First-principles data

According to PBEsol, the (100) face of Co2 Si2 Zr1 (I4/mmm, no. 139) (film thickness 3.7 Å) has a vacuum work function of 4.68 eV.

According to HSE06, the (11-20) face of Cd1 Mg2 O4 Zn1 (P3m1, no. 156) (film thickness 8.4 Å) has a calculated minimum direct band gap of 2.977 eV.